[ωB97X-D3(BJ)] the reactant complex of the gas-phase protolysis Ir(Me-amd)(CO)2 + CH3OH → Ir(CH3O)(CO)2 + HMe-amd, singlet; HMe-amd: N,N'-dimethylacetamidine, Me-amd: N,N'-dimethylacetamidinate: Ir–N separation for the bond that undergoes scission in the reaction = 2.08 Å, Mayer bond order of the Ir–N bond broken in the reaction = 1.07, H–O separation for the bond that undergoes scission in the reaction = 0.97 Å, Mayer bond order of the H–O bond broken in the reaction = 0.90, distance between the Ir and O atoms that become bonded in the reaction = 3.37 Å, Ir-O MBO (bond formed on reaction) = 0.00